First-principles data

1. Nb3Ru in Pm-3n: HSE06 DOS within ~0.2 eV of EF 0.560 states/eV per atom
2. Mg3Hf4Zr2 in P-1: PET-MAD-S 1.6 (machine-learned potential) mean atomic volume 22.9 Å^3/atom